optB88-vdW gives RbCuF₆ (space group R-3m) (remark: doubtful: the gap is so narrow that the bands may be inverted) an electron effective mass m* of 2.69 m₀. GGA-PBEsol predicts that MgCd₃SeTe₃ (space group R3m) has an electron effective mass m* of 0.08 m₀. TASK gives Li₂ZnSiTe₄ (space group I-4) an electron effective mass m* of 0.77 m₀. r2SCAN+D3(BJ) predicts that AgHS (space group Aem2) has an electron effective mass m* of 0.48 m₀. GGA-PBEsol predicts that Ca₂OPo (space group P4/nmm) has an electron effective mass m* of 0.31 m₀. r²SCAN gives Cs₃RbNa₂BiAs (space group P3m1) an electron effective mass m* of 0.15 m₀. r²SCAN gives chalcopyrite AgAlS2 (space group I-42d) (+3% shear strain between [110] and [001]) an electron effective mass m* of 0.24 m₀. GLLB-SC predicts that MgHgCdSe₃ (space group P3m1) (keeping the MgHgCdS₃ lattice) has an electron effective mass m* of 0.11 m₀.